{"formula": "Sc diffusion along the Σ5 (310)[001] symmetric tilt grain boundary in fcc Rh", "xc": "RPBE", "remark": "the same calculation in r2SCAN missed its lab check; may depend on the cell's width", "activation energy for diffusion along [001] (including any defect formation energy) [eV]": 1.97, "activation energy for diffusion along [1-30] (including any defect formation energy) [eV]": 2.24, "minimum activation energy over directions, referenced to bulk diffusion [eV]": -1.27, "minimum Q_gb plus segregation energy, relative to lattice diffusion [eV]": -2.04}